[DD-r2SCAN] Si-I, complex formed by a nitrogen interstitial defect and a carbon interstitial defect (Nᵢ–Cᵢ), energetically preferred configuration in each charge state: relaxation volume of the defect with charge 0 = 16.7 Å³, min. slope of formation energy vs. (001) biaxial tensile strain across orientational variants of the defect, charge 0 = -224 meV/%, maximum dE_f/dε over defect orientations for biaxial tensile strain in the (001) plane, charge state 0 = 55 meV/%, dE_f/dε for uniaxial stress ∥ [110] (ε > 0 in tension, q = 0, min. over orientations) = -173 meV/%, maximum ∂E_form/∂ε over orientations, uniaxial tension along [110] with lateral relaxation, charge state 0 = 41 meV/%
[scalar-relativistic PBE0] isolated neutral Na–Xe atom pair, most stable electronic state found, E = 0 for the dissociated atoms (remark: not checked against measurements): interaction potential at an internuclear distance of 2 Å = 4.135 eV, interaction potential at an internuclear distance of 2.2 Å = 2.179 eV, interaction potential at an internuclear distance of 2.4 Å = 1.165 eV, interaction potential at an internuclear distance of 2.6 Å = 0.642 eV, interaction potential at an internuclear distance of 2.8 Å = 0.367 eV, interaction potential at an internuclear distance of 3 Å = 0.218 eV
[ωB97M-V//ωB97X-D3(BJ)] reaction MoH₂F₂⁺(g, rearranged) → MoH₂F(g) + F⁺(g) (remark: not checked against measurements): fragmentation energy at 0 K = 13.92 eV
[HSE06 on r2SCAN geometries] SiGe:N (F-43m, [N] = 1.5×10²¹ cm⁻³, 6.25% of the Si sublattice), atomically ordered alloy, neutral dopants on a regular lattice, r2SCAN cell of the dopant-free crystal, SOC off (remark: not checked against measurements): computed band gap of the pristine host = 1.091 eV
[r2SCAN-D4//ωB97X-D3(BJ)] the gas-phase dissociative ionization e⁻ + FeOF → FeO + F⁺ + 2 e⁻ (remark: not checked against measurements; a ground state's spin is unsure): 0 K thermochemical threshold energy = 22.54 eV
[PBEsol] Ge (Fd-3m, no. 227), [100] tensile test at a constant confining pressure of 8 GPa, other stresses relaxed, stress and strain measured from the hydrostatically compressed state: true stress at 15% tensile strain = 15.5 GPa, true stress at 17.5% tensile strain = 16.9 GPa, true stress at 20% tensile strain = 18.1 GPa, true stress at 21.4% tensile strain = 18.4 GPa
[LAK on r2SCAN geometries] amorphous In-Ga-Zn oxide (In:Ga:Zn = 1:2:1), Ga atom (bonded to 4 O; 3.91 Å from the defect) at an O vacancy (charge +2; the missing O was bonded to 1 In, 1 Ga and 1 Zn; nearest metals Zn at 2.1 Å, Ga at 2.7 Å, In at 2.9 Å, Zn at 3.4 Å and Ga at 3.5 Å) (remark: such values missed their lab check; a learned potential made the glass; includes a lasting rearrangement of the glass): ⁷¹Ga quadrupole coupling C_Q (eQV_zz/h) = -17.1 MHz
[RPBE//rev-vdW-DF2] an adlayer of CO on Sc/Si-terminated ScSi(010) (axes c < a < b), 1.16 nm² cell (remark: not checked against measurements; the surface itself rearranges): mean energy of adsorption per adsorbed species at 10.3 nm⁻² (more negative = stronger binding, zero = unbound) = -0.51 eV
[transition-state theory on rev-vdW-DF2//r2SCAN+rVV10 (no better than guessing on published processes)] bare Mo(110) versus amorphous Si₃N₄ with surface densities of 4.3 nm⁻² NH₂ and 4.3 nm⁻² NH, initial uptake of bis(tert-butylimido)bis(dimethylamido)molybdenum after the inhibitor bis(dimethylamino)dimethylsilane (100 Pa; a full layer wherever it stays), 10 Pa precursor partial pressure (remark: this method missed its lab check on sticking probabilities; first steps on ideal surfaces, not a film's selectivity; one patch of a glass that a learned potential made; the slab has a lower form; this approach missed its lab check on selectivity; uptake on Mo(110) is rough): orders of magnitude by which uptake on Mo(110) is faster than on Si₃N₄ at 150 °C = -37.1, orders of magnitude by which uptake on Mo(110) is faster than on Si₃N₄ at 250 °C = -30.3, orders of magnitude by which uptake on Mo(110) is faster than on Si₃N₄ at 350 °C = -25.6
[HSE06 on r2SCAN geometries] amorphous In-Ga-Zn-O (In:Ga:Zn = 1:3:6), Ga atom (neighbours O at 1.92, 1.92, 1.94, 1.95 and 1.97 Å; nearest metal Ga at 2.84 Å; 4.21 Å from the defect) at an O vacancy (charge +1; the missing O was bonded to 1 Ga and 3 Zn; nearest metals Ga at 1.6 Å, Zn at 2.0 Å, Zn at 2.0 Å, Zn at 2.6 Å and Zn at 3.5 Å) (remark: not checked against measurements; a learned potential made the glass; this method's Ga and In couplings were 30 to 70% too small in two measured radicals; the isotropic part lacks core polarization; this form is never the stable one in HSE06): isotropic component of the ⁶⁹Ga hyperfine coupling tensor = 42.3 MHz, smallest-magnitude principal value of the ⁶⁹Ga hyperfine tensor = 39.6 MHz, gallium-69 principal hyperfine parameter A of intermediate magnitude = 40.2 MHz, principal ⁶⁹Ga HFCC (largest in magnitude) = 46.9 MHz
[RPBE] single Mg adatom on the W(110) surface, prior to any reaction with the substrate (remark: the same calculation in r2SCAN+rVV10 missed its lab check): adsorption energy relative to the isolated gas-phase atom (positive = exothermic) = 1.76 eV
[r²SCAN] amorphous In-Ga oxide (In:Ga = 3:1), Ga atom (bonded to 4 O; 2.89 Å from the defect) at an O vacancy holding two H (charge 0; as two H on metals; the missing O was bonded to 1 In and 2 Ga; nearest metals Ga at 1.8 Å, In at 2.2 Å, Ga at 2.5 Å, Ga at 2.9 Å and Ga at 3.5 Å) (remark: such values missed their lab check; a learned potential made the glass): ⁷¹Ga quadrupole coupling C_Q (eQV_zz/h) = 11.1 MHz, electric-field-gradient (EFG) asymmetry η = 0.76
[r2SCAN+rVV10] Ag_6 cluster supported on a WSe₂ monolayer, minimum-energy surface-parallel geometry (remark: the flat form isn't level): shortest Ag-Ag internuclear distance in the cluster = 2.66 angstrom, d_min(Se_surf) = 2.71 angstrom, Σq_Bader over the cluster atoms = 0.17 e, net Hirshfeld spin moment of the cluster = 0.0 Bohr magnetons, E_adh, frozen free-cluster reference (positive = bound) = 1.98 eV
[r²SCAN] the (11-26)[1-100] symmetric tilt grain boundary in hcp Ru: radius of the largest empty sphere, measured to the nearest atom center = 2.03 angstrom
[rev-vdW-DF2] Al(CH₃)Cl₂* → Al(CH₃)Cl* + Cl* on the Al-terminated RuAl(100) surface: length of the breaking Al-Cl bond in the transition state = 3.89 angstrom, abs(ν_imag) at the TS, rigid slab = 14 cm^-1, net atomic Bader charges summed over the adsorbate in the transition state = -0.50 e, E_ZPE(TS) − E_ZPE(IS) = -0.02 eV
[r2SCAN on HSE06 geometries] monoclinic HfO2 (P21/c), N on O's site next to interstitial F, charge -1, spin 1/2, on the O site with 3 Hf at a mean 2.08 Å, about C1 symmetry, nucleus: Hf with 6 O at 2.04 to 2.27 Å and 1 N at 2.15 Å, 2.15 Å from the atom with the most spin (remark: this charge is never the stable one; the isotropic part lacks core polarization): ¹⁷⁷Hf isotropic hyperfine parameter a_iso = -21.0 MHz, ¹⁷⁷Hf anisotropic hyperfine parameter b (A∥ = a + 2b) = -0.67 MHz